formula; symmetry; system; method; result
osmium beryllium boride (Os4BeB7); P6_3mc, No. 186; spin polarization neglected; DFT (r2SCAN); "ρ_calc 12.77 g/cm3; E_coh 6.83 eV per atom; density of states at the Fermi level 0.192 per eV per atom"
Al2 C1 Si1; R3m, No. 160; -; DFT (r2SCAN); "ρ_calc 2.78 g/cm3; E_hull (compound itself excluded from the hull) 160 meV atom⁻¹; E_coh 4.86 eV per atom; density of states at the Fermi level 0.32 per eV per atom"
thallium yttrium sulfide (TlYS4); I4/mcm, No. 140; -; r2SCAN+rVV10; "ρ_calc 5.06 g/cm3; E_hull (compound itself excluded from the hull) 12 meV atom⁻¹; E_coh 4.31 eV per atom"
Ba2 Ca1 Ce3 La2 O12; Amm2, No. 38; -; DFT (r2SCAN); "ρ_calc 6.10 g/cm3; E_hull (compound itself excluded from the hull) 45 meV atom⁻¹; E_coh 6.47 eV per atom"